formula & functional & bulk modulus [GPa] \\
\hline
Nb$_{2}$BS MAX phase & GGA-PBE & 186 \\